When Co₃CuAl₄ in No. 156 is calculated with MS-B86bl, the density of states within about 0.2 eV of the Fermi level is 0.466 states/eV per atom, the spin polarisation near the Fermi level is -21.45 % and the largest spin moment on one atom is 1.695 μB. When Ag2GaBSe4 in Ama2 is calculated with DFT (PBEsol), the energy relative to the I-4 order is 64.53 meV/atom. We ran PET-OMat-S (machine-learned potential) on MnFe₁₄Co in No. 65 and found that its bulk modulus is 144 GPa. When V₃Ru₂ in No. 123 (-2% biaxial strain in the (110) plane) is calculated with r2SCAN meta-GGA, the density of states within about 0.2 eV of the Fermi level is 0.994 states/eV per atom and the mean in-plane stress, positive in tension is -8.944 GPa.